DFT results

Ti2Ru4IrAl3 (P4mm), -2.4% biaxial strain in the (001) plane, other dimensions held by SevenNet-0 (machine-learned potential) => energy relative to the unstrained cell 25.05 meV/atom, mean in-plane stress, positive in tension -13.03 GPa
GaAlO3 (R32), on the lattice of InAlO3 by DFT (LDA) => static dielectric constant 21
Re<sub>2</sub>WMoO<sub>12</sub> (P4mm, no. 99), biaxially strained by +1.6% in the (001) plane by CHGNet 0.3.0 (machine-learned potential) => volume 14 Å³/atom
layered Li2MnO3 (C2/m), -0.8% uniaxial strain along [010] by PBE+U (remark: doubtful) => mean electron effective mass 3.20 m_e
ScGaAl<sub>2</sub>O<sub>6</sub> (R3, no. 146) by RPBE (remark: doubtful: it includes the strain energy of another functional's geometry) => formation energy -2.7 eV/atom
SnMoS4 (P-6m2), +3% uniaxial strain along [0001] by PBE+D3(BJ) (remark: without LO-TO splitting) => highest zone-center phonon frequency 427 cm-1
ZnS (P6<sub>3</sub>/mmc, no. 194) by PET-OMAD-S (machine-learned potential) => energy relative to the P63mc (form 1) structure 292.4 meV/atom
rutile MnO<sub>2</sub> by DFT (LDA) (remark: not the ground state; doubtful: the average over energy may be far from the value at the Fermi level itself, and can even change the other way) => density of states within about 0.2 eV of the Fermi level 0.251 states/eV per atom, spin polarisation near the Fermi level 91.42 %